First-principles data

TM gives ZrW2B2 in I4/mmm an average DOS within approximately ±0.2 eV of the Fermi level of 0.305 states/eV per atom.